Simulation summary

At the HSE06 level, Ca1 F6 Mg2 in No. 136 shows a calculated direct gap E_g^dir of 9.18 eV.